DFT results

According to PET-OMAD-S (machine-learned potential), B2NP (P3m1) has a volume of 8.7 Å³/atom.
According to DFT (LDA), ZnCdSe2 (P-4m2) (biaxially strained by +2% in the (001) plane) has an E_strained − E_unstrained of 3.679 meV atom⁻¹ and an average in-plane normal stress (+ tensile, − compressive) of 1.196 GPa.